Compound	Space group	System	Functional	Volume [Å³ per atom]
CuNiTi$_2$	P2$_1$/m	+1.5% uniaxial strain parallel to [001]	MACE-MPA-0 (machine-learned potential)	14.1
AlBIn$_2$N$_4$	I-4	(001)-plane biaxial strain: +1%	r²SCAN	11.2